Computed values

## ordered SnSe1.25S0.75 in Cm, sheet, layer number N = 1
HSE06@PBE results
remark: doubtful
electron affinity χ: 5.07 eV

## SnGe4Si in Imm2, (010) face, H-passivated thin film, t = 8.2 Å
DFT-PBEsol results
electron affinity χ: 3.57 eV

## ordered Hf0.5Ti0.5O2 in P21/c, (010) face, thickness t = 9.5 Å
DFT-PBE results
electron affinity χ: 4.58 eV

## HfO2 in Pbca, (001) face, thickness t = 10.1 Å
PBE0@PBE results
electron affinity χ: 2.62 eV
observed: HfO2 (phase not stated): electron affinity 2.7 eV

## YNbO4 in P21, (100) face, thickness t = 15.3 Å
DFT-PBEsol results
electron affinity χ: 4.24 eV

## Pb2CGe in R3m, (11-20) surface, 4.0 Å film
DFT-PBEsol results
electron affinity χ: 3.99 eV

## In3P2As in Imm2, (100) face, thickness t = 6.3 Å
DFT-r2SCAN results
electron affinity χ: 4.46 eV

## CaC2-type BaO2, (001) face, thickness t = 10.3 Å
DFT-PBE results
electron affinity χ: 2.11 eV

## beta-GaAlO3, (110) face, thickness t = 8.7 Å
DFT-PBE results
electron affinity χ: 4.04 eV

## ZnF2, (001) film, about 8 Å thick, with Hg for the outermost Zn
DFT-PBEsol results
remark: doubtful
electron affinity χ: 4.59 eV

## CdI2-type MgI2, sheet, 2 ML
HSE06@PBE results
electron affinity χ: 2.40 eV

## ZrO2 in P42/nmc, (100) face, thickness t = 5.4 Å
vdW-DF-cx results
electron affinity χ: 2.33 eV
observed: ZrO2 (phase not stated): electron affinity 2.5 eV

## TiO2 in Pnma, (001) face, thickness t = 18.0 Å
SCAN results
electron affinity χ: 3.87 eV
observed: TiO2 (rutile, P42/mnm): electron affinity 4 eV

## SnGe2SeTe2 in P3m1, (11-20) face, thickness t = 8.4 Å
DFT-PBE results
electron affinity χ: 4.02 eV

## ordered Sc0.5Al0.5N in P-6m2, (11-20) face, thickness t = 3.5 Å
DFT-HSE06 results
electron affinity χ: 2.10 eV

## InGaAsSb in P3m1, (11-20) surface, 6.6 Å film
DFT-PBE results
electron affinity χ: 4.46 eV